Relaxed structures from a DFT study of Gd on B's site in Al7BN8 (Cm)

They can include metastable forms and reference structures, such as a clean host or a free molecule. Learned potentials proposed many of the starting structures, and made any amorphous part.

A periodic cell (Al105B14GdN120, charge -2), relaxed in r2SCAN with forces of up to 0.23 eV/Å left:
240
Lattice="9.7746 -9.1373 5.2844 -9.7746 -9.1373 -5.2844 4.8652 -9.1373 -10.5552" pbc="T T T"
N -1.672 -20.178 -13.35
N -1.69 -16.435 -13.32
Al -4.954 -16.694 -13.157
Al 0.055 -22.875 -13.13
Al 0.039 -13.67 -13.147
N 0.861 -21.37 -12.27
Gd -2.302 -18.312 -12.287
N 0.499 -18.283 -12.273
N -4.244 -15.226 -12.288
N 0.837 -15.183 -12.281
Al -2.399 -15.084 -12.296
N 3.008 -21.333 -10.676
N 2.981 -15.216 -10.69
N -1.928 -12.175 -10.682
Al -4.91 -15.238 -10.565
Al -0.036 -12.181 -10.571
N 3.111 -12.183 -10.556
N 3.112 -24.374 -10.526
Al 0.123 -21.323 -10.529
N 3.08 -18.267 -10.532
N -1.778 -15.244 -10.546
Al 0.11 -15.229 -10.539
Al 4.871 -15.211 -10.544
Al 4.866 -9.146 -10.536
Al 0.077 -18.274 -10.414
N -1.753 -18.269 -10.152
N -4.284 -13.736 -9.651
N 0.584 -13.676 -9.655
Al 2.467 -13.678 -9.668
N 0.569 -10.68 -9.667
Al 2.439 -10.691 -9.688
N 5.484 -25.919 -9.616
Al 2.491 -22.873 -9.646
N 5.497 -22.826 -9.642
N 0.667 -19.818 -9.602
Al 2.528 -19.789 -9.631
N 5.473 -19.813 -9.642
Al 2.514 -16.753 -9.622
N -4.297 -16.728 -9.634
N 0.653 -16.726 -9.6
N 5.458 -16.713 -9.617
Al -2.403 -13.731 -9.648
N 5.497 -13.716 -9.626
N 5.495 -10.652 -9.623
Al -2.413 -16.675 -9.508
Al 4.943 -22.841 -7.869
Al 4.952 -19.779 -7.859
Al 9.816 -19.8 -7.866
Al 9.829 -16.746 -7.858
Al -4.817 -13.704 -7.869
Al 0.051 -13.723 -7.869
N 3.019 -13.616 -7.865
N 2.94 -10.811 -7.879
Al -4.811 -10.669 -7.869
Al 4.811 -10.735 -7.873
Al 0.064 -10.641 -7.874
N 3.03 -22.954 -7.807
N 7.899 -22.604 -7.809
N 7.901 -19.904 -7.818
Al 0.075 -19.823 -7.834
N 3.045 -19.669 -7.789
N 3.029 -16.873 -7.775
Al 4.936 -16.756 -7.835
Al 0.066 -16.722 -7.83
N 7.913 -16.643 -7.785
N 7.911 -13.949 -7.778
N -1.862 -13.837 -7.807
Al 4.928 -13.699 -7.847
N -6.729 -10.801 -7.81
N -1.855 -10.531 -7.816
N 2.947 -7.446 -7.806
N -1.858 -16.574 -7.708
N 0.76 -12.189 -7.058
B 2.404 -12.18 -7.069
N 0.666 -21.331 -6.974
Al 2.503 -21.317 -6.978
N 5.688 -21.31 -7.023
B 7.332 -21.29 -7.036
N 10.414 -21.305 -6.998
N 0.81 -18.272 -7.012
B 2.45 -18.261 -6.986
N 5.529 -18.273 -6.99
Al 7.365 -18.277 -6.988
N 10.575 -18.275 -7.014
B 7.339 -15.258 -7.004
N -4.076 -15.228 -7.006
B -2.431 -15.235 -6.964
N 0.652 -15.214 -6.978
Al 2.494 -15.204 -6.957
N 5.69 -15.235 -7.008
N 10.431 -15.243 -6.988
Al 7.361 -12.341 -6.983
B -7.298 -12.215 -7.034
N -4.218 -12.189 -7.02
Al -2.376 -12.183 -6.991
N 5.519 -12.182 -6.972
Al 2.528 -9.163 -6.961
N -4.062 -9.134 -7.032
B -2.424 -9.135 -7.012
N 0.668 -9.139 -7.007
N 5.228 -9.14 -7.017
N 2.919 -12.175 -5.615
N -6.773 -12.237 -5.497
N 2.97 -18.265 -5.4
N 12.736 -18.27 -5.395
N -1.903 -15.214 -5.367
N 7.866 -15.233 -5.388
N -1.863 -9.137 -5.429
N 2.962 -6.11 -5.406
N 3.134 -21.322 -5.252
Al 5.009 -21.319 -5.263
Al 0.123 -18.27 -5.251
Al 4.868 -18.267 -5.275
N 7.996 -18.27 -5.262
Al 9.865 -18.269 -5.266
Al 0.011 -15.21 -5.254
Al 9.755 -15.229 -5.273
Al -4.867 -12.187 -5.302
N -1.736 -12.198 -5.269
Al 0.151 -12.192 -5.268
N 8.013 -12.161 -5.252
Al -4.734 -9.14 -5.273
Al 0.042 -9.15 -5.279
Al 0.113 -6.081 -5.262
N 3.123 -15.185 -5.23
Al 4.994 -15.221 -5.25
Al 4.791 -12.173 -5.215
N -6.634 -9.157 -5.224
N 3.013 -9.18 -5.177
Al 4.856 -9.139 -5.195
Al -7.262 -10.746 -4.474
Al -7.268 -7.568 -4.455
N 0.616 -19.819 -4.353
Al 2.497 -19.823 -4.366
N 5.489 -19.771 -4.364
Al 7.369 -19.759 -4.368
Al -2.389 -16.78 -4.363
N 5.491 -16.776 -4.362
Al 7.368 -16.778 -4.362
Al 2.496 -16.692 -4.353
N 10.353 -16.732 -4.359
Al 12.22 -16.719 -4.366
N -4.275 -13.676 -4.352
Al -2.379 -13.664 -4.353
N 0.629 -13.722 -4.354
N 5.509 -13.689 -4.372
Al 7.368 -13.676 -4.352
N 10.385 -13.736 -4.353
N -4.19 -10.688 -4.421
Al -2.322 -10.686 -4.398
N 5.501 -10.653 -4.367
N -4.21 -7.588 -4.424
Al -2.347 -7.59 -4.411
N 0.617 -4.545 -4.356
Al 2.494 -4.549 -4.378
N 0.609 -16.728 -4.349
Al 2.548 -13.602 -4.302
Al 2.517 -10.771 -4.259
N 0.592 -10.652 -4.346
Al 2.447 -7.656 -4.328
N 0.569 -7.622 -4.343
Al 7.361 -10.733 -4.216
Al -4.695 -10.773 -2.654
Al -4.711 -7.52 -2.653
Al 0.073 -16.78 -2.57
Al 9.839 -16.766 -2.57
Al 4.949 -16.729 -2.584
Al 0.118 -13.696 -2.579
Al 9.838 -13.691 -2.573
Al 4.856 -13.643 -2.614
Al 0.088 -10.657 -2.565
Al 4.834 -10.714 -2.601
Al 0.034 -7.587 -2.565
Al 4.926 -7.633 -2.562
Al 0.068 -4.575 -2.586
N -1.846 -16.889 -2.518
N 7.921 -16.878 -2.521
N 3.042 -16.706 -2.524
N 2.972 -14.029 -2.454
N -1.82 -13.584 -2.514
N 7.94 -13.586 -2.519
N -1.862 -10.773 -2.517
N 3.022 -7.657 -2.507
N -1.892 -7.492 -2.527
N -1.845 -4.69 -2.529
N 3.039 -4.441 -2.544
N 7.939 -10.84 -2.424
N 2.96 -10.301 -2.398
Al 2.578 -12.17 -1.9
N 5.528 -15.194 -1.752
N 0.663 -18.293 -1.696
Al 2.509 -18.304 -1.698
N 0.783 -15.264 -1.723
B 2.456 -15.251 -1.715
Al -2.365 -15.231 -1.706
Al 7.364 -15.214 -1.719
N 10.572 -15.221 -1.729
B 12.188 -15.242 -1.725
B -2.398 -12.222 -1.701
N 0.692 -12.176 -1.732
N 5.745 -12.182 -1.71
B 7.342 -12.176 -1.678
N 5.525 -9.162 -1.731
Al 7.364 -9.153 -1.687
Al -2.435 -9.139 -1.705
N 0.767 -9.087 -1.712
B 2.431 -9.072 -1.685
B -2.425 -6.06 -1.712
N 0.645 -6.075 -1.709
Al 2.49 -6.059 -1.697
N 0.818 -3.051 -1.743
Al -2.387 -3.041 -1.722
N 2.983 -15.223 -0.166
N 3.134 -12.167 -0.054
N 7.876 -12.193 -0.069
N 2.971 -9.087 -0.066
Al 0.121 -15.235 0.021
Al 4.884 -15.222 -0.035
N 8.018 -15.213 0.009
Al 0.045 -12.187 -0.024
Al 5.004 -12.176 0.007
Al 9.768 -12.185 0.021
Al 0.107 -9.121 0.027
Al 4.868 -9.134 -0.01
N 8.019 -9.137 0.037
N 3.13 -6.088 0.032
Al 5.008 -6.091 0.029
Al 0.121 -3.052 0.013
Al 2.516 -13.652 0.855
N 5.482 -13.733 0.922
Al 7.368 -13.743 0.917
Al 2.498 -10.685 0.866
N 5.496 -10.63 0.92
Al 7.376 -10.628 0.921
Al 2.483 -7.57 0.938
N 5.506 -7.638 0.921
Al 2.51 -4.603 0.92
Al 9.848 -10.653 2.707
N 7.93 -10.53 2.761
B 7.346 -9.13 3.558

A periodic cell (Al105B14GdN120, charge -1, atomic moments summing to 0.4 μB), relaxed in r2SCAN with forces of up to 0.23 eV/Å left:
240
Lattice="9.7746 -9.1373 5.2844 -9.7746 -9.1373 -5.2844 4.8652 -9.1373 -10.5552" pbc="T T T"
N -1.681 -20.165 -13.344
N -1.688 -16.405 -13.33
Al -4.954 -16.685 -13.154
Al 0.045 -22.872 -13.123
Al 0.038 -13.664 -13.132
N 0.849 -21.363 -12.263
Gd -2.301 -18.295 -12.307
N 0.485 -18.271 -12.266
N -4.248 -15.22 -12.277
N 0.835 -15.175 -12.268
Al -2.404 -15.072 -12.286
N 2.994 -21.327 -10.667
N 2.976 -15.208 -10.671
N -1.931 -12.171 -10.673
Al -4.915 -15.23 -10.555
Al -0.038 -12.174 -10.555
N 3.11 -24.364 -10.522
Al 0.114 -21.318 -10.522
N 3.076 -18.263 -10.528
N -1.782 -15.239 -10.539
Al 0.107 -15.22 -10.526
Al 4.866 -15.212 -10.539
N 3.107 -12.178 -10.537
Al 4.864 -9.136 -10.53
Al 0.066 -18.27 -10.406
N -1.768 -18.265 -10.154
Al 2.439 -10.69 -9.664
N 5.484 -25.904 -9.615
Al 2.479 -22.869 -9.637
N 5.491 -22.818 -9.629
N 0.654 -19.813 -9.594
Al 2.516 -19.781 -9.624
N 5.466 -19.808 -9.631
Al 2.506 -16.752 -9.618
N -4.301 -16.723 -9.624
N 0.644 -16.723 -9.594
N 5.459 -16.717 -9.618
N -4.287 -13.732 -9.644
Al -2.407 -13.726 -9.639
N 0.582 -13.669 -9.637
Al 2.465 -13.668 -9.644
N 5.49 -13.716 -9.62
N 0.57 -10.676 -9.647
N 5.488 -10.645 -9.618
Al -2.417 -16.668 -9.502
Al 4.935 -22.835 -7.856
Al -4.822 -13.698 -7.863
Al 0.048 -13.714 -7.852
Al -4.817 -10.665 -7.862
Al 4.817 -10.724 -7.866
Al 0.061 -10.636 -7.857
N 3.022 -22.95 -7.799
N 7.897 -22.593 -7.793
N 7.899 -19.893 -7.803
Al 0.067 -19.819 -7.826
Al 4.943 -19.775 -7.847
Al 9.815 -19.793 -7.85
N 3.034 -19.664 -7.782
N 3.026 -16.872 -7.775
Al 4.935 -16.757 -7.835
Al 0.06 -16.719 -7.823
Al 9.822 -16.743 -7.846
N 7.905 -16.643 -7.784
N 7.901 -13.945 -7.774
N -1.862 -13.825 -7.799
Al 4.924 -13.698 -7.842
N 3.013 -13.596 -7.823
N -6.735 -10.785 -7.804
N 2.941 -10.819 -7.837
N -1.857 -10.524 -7.803
N 2.944 -7.436 -7.802
N -1.864 -16.568 -7.701
N 0.656 -21.326 -6.966
Al 2.493 -21.313 -6.97
N 5.682 -21.304 -7.011
B 7.328 -21.283 -7.022
N 10.411 -21.299 -6.983
N 0.803 -18.269 -7.004
B 2.444 -18.263 -6.983
N 5.525 -18.269 -6.982
Al 7.361 -18.27 -6.973
N 10.574 -18.27 -7
B 7.332 -15.253 -7.002
N -4.082 -15.225 -6.999
B -2.437 -15.233 -6.955
N 0.646 -15.211 -6.97
Al 2.486 -15.214 -6.96
N 5.683 -15.233 -7.005
N 10.421 -15.238 -6.979
Al 7.362 -12.332 -6.983
B -7.308 -12.211 -7.022
N -4.226 -12.184 -7.012
Al -2.385 -12.177 -6.985
N 0.773 -12.183 -7.026
B 2.404 -12.173 -7.026
N 5.519 -12.18 -6.973
N -4.068 -9.129 -7.025
B -2.429 -9.129 -7.004
N 0.665 -9.131 -6.997
Al 2.523 -9.144 -6.963
N 5.233 -9.131 -7.01
N -6.784 -12.231 -5.492
N 2.932 -12.168 -5.5
N 2.966 -18.266 -5.394
N 12.733 -18.268 -5.378
N -1.915 -15.211 -5.36
N 7.855 -15.229 -5.379
N -1.875 -9.131 -5.419
N 2.957 -6.099 -5.397
Al 5.004 -21.313 -5.251
Al 4.865 -18.265 -5.267
Al 9.864 -18.265 -5.251
Al -0.008 -15.213 -5.251
Al 9.746 -15.224 -5.265
Al -4.879 -12.182 -5.296
N -1.75 -12.192 -5.26
Al 0.127 -12.186 -5.255
Al -4.74 -9.133 -5.266
Al 0.023 -9.136 -5.276
Al 0.107 -6.074 -5.253
N 3.128 -21.316 -5.246
Al 0.116 -18.267 -5.242
N 7.995 -18.268 -5.249
N 3.124 -15.205 -5.237
Al 4.999 -15.221 -5.246
Al 4.825 -12.168 -5.232
N 8.002 -12.158 -5.246
N -6.639 -9.142 -5.222
N 3.015 -9.148 -5.183
Al 4.861 -9.13 -5.191
Al -7.267 -10.734 -4.471
Al -7.269 -7.548 -4.464
Al 2.489 -19.821 -4.359
N 5.486 -19.766 -4.356
Al 7.366 -19.757 -4.357
Al -2.397 -16.776 -4.35
N 5.488 -16.772 -4.354
Al 7.366 -16.776 -4.352
Al 2.489 -16.703 -4.353
N 10.349 -16.723 -4.351
Al 12.217 -16.711 -4.363
N 5.497 -13.679 -4.361
N -4.203 -10.682 -4.415
Al -2.339 -10.68 -4.391
N -4.213 -7.58 -4.418
Al -2.352 -7.584 -4.398
Al 2.486 -4.54 -4.371
N 0.608 -19.815 -4.346
N 0.604 -16.723 -4.344
N -4.288 -13.671 -4.346
Al -2.396 -13.66 -4.347
N 0.616 -13.72 -4.348
Al 2.511 -13.676 -4.34
Al 7.367 -13.673 -4.346
N 10.372 -13.73 -4.344
Al 2.474 -10.687 -4.296
N 5.486 -10.655 -4.349
N 0.579 -10.642 -4.337
N 0.563 -7.618 -4.336
Al 2.439 -7.634 -4.328
N 0.609 -4.539 -4.347
Al 7.359 -10.729 -4.214
Al 0.072 -16.766 -2.564
Al 9.835 -16.76 -2.564
Al 4.948 -16.726 -2.577
Al 0.09 -13.688 -2.573
Al 4.9 -13.663 -2.593
Al 9.829 -13.685 -2.565
Al -4.705 -10.765 -2.647
Al 0.058 -10.653 -2.558
Al 4.877 -10.683 -2.575
Al 0.03 -7.59 -2.558
Al 4.923 -7.624 -2.555
Al -4.711 -7.505 -2.649
Al 0.066 -4.573 -2.575
N -1.848 -16.881 -2.508
N 7.917 -16.873 -2.511
N 3.037 -16.66 -2.519
N 2.991 -13.93 -2.488
N -1.835 -13.577 -2.508
N 7.927 -13.578 -2.509
N -1.878 -10.764 -2.51
N 3.016 -7.69 -2.503
N -1.894 -7.489 -2.516
N -1.848 -4.686 -2.515
N 3.032 -4.446 -2.538
N 7.926 -10.833 -2.418
N 2.978 -10.385 -2.437
Al 2.536 -12.165 -1.789
N 0.661 -18.278 -1.692
Al 2.506 -18.282 -1.696
Al -2.377 -15.228 -1.698
N 0.795 -15.236 -1.726
B 2.456 -15.208 -1.725
N 5.532 -15.197 -1.737
Al 7.369 -15.213 -1.707
N 10.564 -15.214 -1.721
B 12.181 -15.23 -1.72
B -2.415 -12.216 -1.693
N 0.671 -12.169 -1.719
N 5.724 -12.176 -1.702
B 7.339 -12.168 -1.669
Al -2.45 -9.13 -1.696
N 0.779 -9.103 -1.715
B 2.429 -9.099 -1.696
N 5.525 -9.148 -1.715
Al 7.366 -9.141 -1.674
N 0.642 -6.079 -1.703
Al 2.486 -6.071 -1.694
B -2.43 -6.048 -1.697
Al -2.39 -3.036 -1.706
N 0.812 -3.047 -1.735
N 2.982 -15.194 -0.184
N 7.864 -12.186 -0.065
N 2.967 -9.103 -0.087
Al 0.119 -15.222 0.022
Al 4.884 -15.215 -0.022
N 8.014 -15.207 0.021
Al 0.025 -12.181 -0.004
N 3.131 -12.159 -0.01
Al 5.005 -12.171 0.029
Al 9.759 -12.18 0.029
Al 0.102 -9.122 0.028
Al 4.867 -9.131 0.006
N 8.013 -9.131 0.049
N 3.125 -6.092 0.033
Al 5.003 -6.088 0.037
Al 0.116 -3.048 0.021
N 5.479 -13.728 0.936
Al 7.366 -13.737 0.931
Al 2.508 -13.649 0.885
Al 2.489 -10.674 0.896
N 5.493 -10.625 0.934
Al 7.374 -10.622 0.935
Al 2.482 -7.576 0.934
N 5.496 -7.636 0.932
Al 2.505 -4.604 0.922
Al 9.846 -10.645 2.717
N 7.927 -10.525 2.776
B 7.342 -9.128 3.571

A periodic cell (Al42B5GdN48), relaxed in HSE06:
96
Lattice="9.7657 0 0.0055 4.8829 -9.1373 0.0027 -0.0177 0 -10.5579" pbc="T T T"
Al 0.015 -0.001 -10.551
Al 5.009 -6.079 -10.543
N 12.909 -6.093 -10.541
Al 9.893 -3.06 -10.54
N 8.026 -3.046 -10.543
N 3.113 -0.001 -10.496
Al 5.006 -0.001 -10.548
N 10.417 -7.588 -9.705
Al 12.264 -7.591 -9.692
Al 7.379 -7.533 -9.747
Al 2.498 -1.606 -9.749
N 5.533 -1.551 -9.708
Al 7.381 -1.548 -9.695
N 5.49 -7.628 -9.623
Al 2.49 -4.627 -9.639
N 10.371 -4.598 -9.619
N 5.489 -4.541 -9.621
Al 7.374 -4.513 -9.636
N 10.374 -1.511 -9.621
N 8.106 -7.252 -8.073
N 3.224 -1.886 -8.075
Al 4.811 -7.571 -7.873
Al 9.946 -7.511 -7.925
Al 4.936 -4.595 -7.851
Al 5.064 -1.628 -7.928
Al 9.693 -1.568 -7.871
N 12.682 -7.485 -7.812
N 3.029 -4.811 -7.789
Al 9.82 -4.545 -7.847
N 7.913 -4.328 -7.784
N 7.798 -1.653 -7.815
Gd 7.5 -9.136 -7.043
N 5.541 -6.115 -7.002
B 12.206 -6.096 -7.002
N 10.607 -6.047 -6.982
Al 7.384 -5.947 -7.009
Al 2.501 -3.192 -7.013
N 5.725 -3.093 -6.986
B 7.323 -3.044 -7.004
N 10.424 -3.023 -7
N 0.375 -0.001 -7.016
N 5.38 -0.001 -6.992
Al 7.329 -0.001 -6.969
N 12.762 -6.1 -5.398
N 7.879 -3.039 -5.401
Al 4.889 -6.104 -5.278
N 7.996 -6.11 -5.263
Al 5.001 -3.055 -5.252
N 3.114 -3.03 -5.266
Al 9.772 -3.035 -5.275
Al 9.884 -6.084 -5.249
N 7.887 -0.001 -5.209
Al 9.751 -0.001 -5.207
Al 4.967 -0.001 -5.133
N 3.125 -0.001 -4.887
Al 2.5 -4.55 -4.38
N 5.501 -4.605 -4.365
Al 7.383 -4.589 -4.376
N 10.383 -4.534 -4.363
N 5.481 -7.604 -4.344
N 10.408 -7.584 -4.315
Al 12.26 -7.614 -4.326
N 5.525 -1.555 -4.318
Al 7.377 -1.526 -4.328
N 10.365 -1.535 -4.342
Al 7.374 -7.542 -4.229
Al 2.492 -1.598 -4.231
Al 4.96 -7.625 -2.557
Al 9.846 -7.583 -2.551
Al 4.965 -4.566 -2.589
Al 9.847 -4.573 -2.586
Al 4.963 -1.556 -2.554
Al 9.844 -1.514 -2.554
N 12.815 -7.749 -2.494
N 7.931 -4.68 -2.546
N 3.049 -4.46 -2.55
N 7.934 -1.39 -2.497
N 7.929 -7.428 -2.432
N 3.045 -1.712 -2.435
N 5.716 -6.084 -1.737
B 7.362 -6.057 -1.713
N 10.445 -6.069 -1.71
Al 12.281 -6.087 -1.703
B 2.48 -3.083 -1.715
N 5.563 -3.069 -1.713
Al 7.398 -3.052 -1.705
N 10.599 -3.054 -1.734
N 0.688 0 -1.711
Al 2.526 -0.001 -1.694
N 5.713 0 -1.746
B 7.357 -0.001 -1.721
N 7.868 -6.016 -0.188
N 2.985 -3.124 -0.19
N 7.903 -0.001 -0.139
Al 9.768 -6.077 -0.005
Al 4.885 -3.063 -0.008

A periodic cell (Al42B5GdN48, charge -1, net moment 1 μB), relaxed in HSE06:
96
Lattice="9.7657 0 0.0055 4.8829 -9.1373 0.0027 -0.0177 0 -10.5579" pbc="T T T"
Al 0 -0.003 -10.553
Al 9.868 -9.129 -10.543
Al 4.99 -6.087 -10.542
N 12.888 -6.086 -10.531
Al 9.88 -3.058 -10.55
N 3.094 -0.006 -10.483
N 10.397 -7.581 -9.693
Al 12.246 -7.58 -9.674
Al 7.364 -7.544 -9.724
Al 7.364 -4.511 -9.674
Al 2.487 -1.611 -9.745
N 5.521 -1.547 -9.719
Al 7.372 -1.546 -9.731
N 5.474 -7.631 -9.616
Al 2.482 -4.617 -9.636
N 10.364 -4.592 -9.618
N 5.477 -4.543 -9.632
N 10.364 -1.515 -9.62
N 3.213 -1.888 -8.071
N 8.088 -7.275 -8.043
Al 4.798 -7.57 -7.868
Al 9.931 -7.515 -7.913
Al 4.928 -4.596 -7.859
Al 5.056 -1.629 -7.938
N 7.786 -1.647 -7.856
Al 9.678 -1.576 -7.872
N 12.67 -7.481 -7.796
N 3.019 -4.81 -7.785
Al 9.808 -4.54 -7.847
N 7.902 -4.341 -7.83
N 5.533 -6.112 -7.003
B 12.199 -6.097 -6.998
N 10.596 -6.046 -6.98
Al 7.378 -5.938 -7.001
Al 2.49 -3.192 -7.001
N 5.708 -3.097 -7.009
B 7.318 -3.049 -7.042
N 10.413 -3.024 -6.989
N 0.352 -0.003 -7.015
Gd 2.595 -0.017 -7.017
N 5.374 -0.008 -6.99
Al 7.326 -0.016 -6.963
N 7.856 -3.037 -5.525
N 12.761 -6.102 -5.394
Al 4.892 -6.097 -5.272
Al 5.012 -3.054 -5.257
N 3.116 -3.028 -5.262
N 7.987 -6.085 -5.25
Al 9.874 -6.081 -5.244
Al 9.735 -3.033 -5.249
N 7.872 -0.023 -5.195
Al 9.734 0 -5.202
Al 4.979 -0.006 -5.124
N 8.017 -9.131 -4.871
N 5.507 -4.6 -4.367
Al 2.499 -4.549 -4.371
N 10.387 -4.541 -4.365
N 10.371 -1.52 -4.351
N 5.474 -7.604 -4.343
N 10.401 -7.581 -4.312
Al 12.254 -7.62 -4.319
Al 7.408 -4.526 -4.339
N 5.534 -1.56 -4.316
Al 7.407 -1.591 -4.289
Al 7.371 -7.529 -4.219
Al 2.491 -1.594 -4.223
Al 4.943 -7.636 -2.552
Al 4.98 -4.571 -2.587
Al 9.794 -4.542 -2.596
Al 4.978 -1.549 -2.552
Al 9.788 -1.542 -2.569
N 12.801 -7.706 -2.489
Al 9.829 -7.569 -2.546
N 7.89 -4.811 -2.488
N 3.057 -4.448 -2.545
N 7.915 -7.465 -2.419
N 3.053 -1.714 -2.429
N 7.893 -1.255 -2.435
Al 7.435 -3.048 -1.81
N 10.569 -9.111 -1.732
B 12.23 -9.096 -1.704
N 5.69 -6.108 -1.725
B 7.355 -6.094 -1.699
Al 12.265 -6.06 -1.701
N 10.428 -6.047 -1.713
B 2.484 -3.078 -1.714
N 5.579 -3.068 -1.724
N 10.614 -3.052 -1.727
N 0.67 -0.02 -1.714
Al 2.508 -0.02 -1.688
N 7.857 -6.044 -0.163
N 2.992 -3.121 -0.187
N 12.773 -9.106 -0.111
Al 9.756 -6.071 -0.008
Al 4.894 -3.062 -0.026
N 8.033 -3.045 -0.035

A periodic cell (Al42B5GdN48, charge -2), relaxed in HSE06:
96
Lattice="9.7657 0 0.0055 4.8829 -9.1373 0.0027 -0.0177 0 -10.5579" pbc="T T T"
Al -0.006 -0.006 -10.557
Al 9.858 -9.122 -10.542
Al 4.98 -6.095 -10.541
N 12.878 -6.082 -10.524
N 3.085 -0.01 -10.473
Al 7.371 -1.546 -9.768
Al 7.359 -7.555 -9.7
N 10.388 -7.576 -9.682
Al 12.237 -7.571 -9.658
Al 7.364 -4.511 -9.71
Al 2.486 -1.615 -9.74
N 5.517 -1.544 -9.73
N 5.468 -7.635 -9.609
Al 2.482 -4.609 -9.634
N 10.367 -4.587 -9.62
N 5.476 -4.547 -9.644
N 10.363 -1.518 -9.621
N 3.209 -1.887 -8.066
N 8.08 -7.293 -8.014
Al 4.796 -7.571 -7.862
Al 9.924 -7.52 -7.9
Al 4.929 -4.597 -7.869
N 7.9 -4.353 -7.872
Al 5.055 -1.629 -7.948
N 7.783 -1.641 -7.897
Al 9.671 -1.582 -7.875
N 12.668 -7.48 -7.783
N 3.019 -4.809 -7.783
Al 9.805 -4.535 -7.849
B 7.322 -3.051 -7.083
N 5.535 -6.111 -7.004
B 12.201 -6.1 -6.99
N 10.594 -6.046 -6.978
Al 7.383 -5.926 -6.989
Al 2.487 -3.194 -6.993
N 5.7 -3.1 -7.033
N 10.411 -3.024 -6.982
N 0.342 -0.006 -7.015
Gd 2.584 -0.03 -6.996
N 5.379 -0.014 -6.989
Al 7.332 -0.033 -6.956
N 7.843 -3.033 -5.625
N 12.769 -6.104 -5.393
Al 4.905 -6.091 -5.267
Al 5.034 -3.054 -5.262
N 3.129 -3.024 -5.261
N 7.988 -6.058 -5.236
Al 9.872 -6.074 -5.237
Al 9.703 -3.031 -5.226
N 7.869 -0.045 -5.182
Al 9.726 -0.004 -5.197
Al 4.995 -0.011 -5.117
N 8.032 -9.122 -4.863
N 5.519 -4.596 -4.368
Al 2.508 -4.546 -4.366
N 10.403 -4.543 -4.368
N 10.391 -1.511 -4.36
N 5.478 -7.605 -4.343
N 10.404 -7.577 -4.31
Al 12.257 -7.629 -4.315
Al 7.443 -4.446 -4.292
N 5.546 -1.563 -4.316
Al 7.377 -7.513 -4.211
Al 7.44 -1.665 -4.248
Al 2.502 -1.59 -4.215
Al 4.936 -7.648 -2.55
Al 5.003 -4.576 -2.587
Al 9.747 -4.511 -2.609
Al 9.739 -1.572 -2.588
Al 5.003 -1.543 -2.551
N 12.797 -7.67 -2.487
Al 9.821 -7.557 -2.543
N 3.073 -4.441 -2.541
N 7.91 -7.501 -2.409
N 7.863 -4.904 -2.443
N 3.069 -1.715 -2.425
N 7.867 -1.165 -2.396
Al 7.473 -3.05 -1.914
N 10.555 -9.086 -1.722
B 12.225 -9.056 -1.693
N 5.677 -6.132 -1.716
B 7.353 -6.135 -1.683
N 10.42 -6.028 -1.716
Al 12.257 -6.037 -1.701
B 2.492 -3.077 -1.715
N 5.597 -3.068 -1.732
N 10.636 -3.052 -1.725
N 0.66 -0.039 -1.719
Al 2.499 -0.04 -1.684
N 3.003 -3.119 -0.182
N 12.769 -9.08 -0.092
N 7.855 -6.072 -0.141
N 8.034 -3.045 -0.077
Al 9.752 -6.067 -0.01
Al 4.906 -3.063 -0.042
Al 9.895 -3.057 -0.006

A periodic cell (Al42B5GdN48, charge +1, net moment 1 μB), relaxed in HSE06:
96
Lattice="9.7657 0 0.0055 4.8829 -9.1373 0.0027 -0.0177 0 -10.5579" pbc="T T T"
Al 0.018 -0.001 -10.555
Al 5.007 -0.001 -10.551
Al 5.02 -6.074 -10.548
N 12.919 -6.099 -10.54
Al 9.903 -3.064 -10.544
N 8.036 -3.04 -10.542
N 3.117 -0.001 -10.494
Al 7.393 -7.531 -9.754
Al 2.51 -1.608 -9.756
N 10.415 -7.588 -9.701
Al 12.259 -7.598 -9.712
N 5.53 -1.551 -9.705
Al 7.373 -1.543 -9.714
N 5.501 -7.631 -9.62
Al 2.498 -4.632 -9.642
N 10.379 -4.598 -9.616
N 5.496 -4.541 -9.619
Al 7.381 -4.509 -9.639
N 10.384 -1.507 -9.615
N 8.095 -7.269 -8.061
N 3.214 -1.872 -8.064
Al 4.791 -7.503 -7.913
Al 9.934 -7.51 -7.927
Al 4.947 -4.587 -7.85
Al 5.054 -1.631 -7.93
Al 9.665 -1.633 -7.909
N 12.677 -7.504 -7.81
N 3.037 -4.816 -7.784
Al 9.83 -4.552 -7.848
N 7.922 -4.326 -7.781
N 7.786 -1.639 -7.814
Gd 2.574 -0.001 -7.056
N 5.549 -6.114 -6.998
N 10.617 -6.051 -6.981
B 12.209 -6.078 -6.982
Al 7.393 -5.945 -7.004
Al 2.511 -3.195 -7.007
N 5.731 -3.09 -6.985
B 7.324 -3.059 -6.989
N 10.431 -3.021 -6.996
N 0.242 0.001 -7.01
N 5.35 -0.001 -6.995
Al 7.287 -0.003 -6.975
N 12.767 -6.099 -5.399
N 7.884 -3.04 -5.403
Al 4.893 -6.096 -5.272
N 8.002 -6.108 -5.262
N 3.12 -3.032 -5.265
Al 9.775 -3.043 -5.27
Al 9.889 -6.086 -5.244
Al 5.006 -3.054 -5.248
N 7.897 -0.002 -5.233
Al 4.946 -0.001 -5.135
Al 9.753 -0.001 -5.123
N 3.101 -0.001 -4.917
N 5.509 -4.602 -4.365
Al 7.39 -4.591 -4.37
Al 2.507 -4.548 -4.372
N 10.391 -4.537 -4.363
N 5.49 -7.596 -4.339
N 10.41 -7.594 -4.32
Al 12.261 -7.606 -4.328
N 5.526 -1.546 -4.323
Al 7.377 -1.534 -4.33
N 10.373 -1.543 -4.337
Al 7.385 -7.536 -4.226
Al 2.503 -1.604 -4.228
Al 4.974 -4.564 -2.588
Al 9.856 -4.575 -2.585
Al 4.974 -1.555 -2.551
N 12.823 -7.752 -2.503
Al 4.968 -7.619 -2.546
Al 9.857 -7.584 -2.549
N 7.941 -4.683 -2.544
N 3.059 -4.457 -2.547
Al 9.851 -1.52 -2.544
N 7.941 -1.388 -2.506
N 7.939 -7.43 -2.433
N 3.055 -1.71 -2.435
N 5.726 -6.083 -1.736
B 7.375 -6.057 -1.713
N 10.457 -6.071 -1.711
Al 12.291 -6.085 -1.705
B 2.491 -3.083 -1.715
N 5.574 -3.068 -1.713
Al 7.408 -3.054 -1.708
N 10.608 -3.056 -1.733
N 0.695 -0.001 -1.711
Al 2.533 -0.001 -1.693
N 5.722 -0.001 -1.746
B 7.364 -0.001 -1.731
N 7.877 -6.014 -0.187
N 2.993 -3.126 -0.189
N 7.908 -0.002 -0.147
Al 9.777 -6.074 -0.01
Al 4.893 -3.066 -0.013
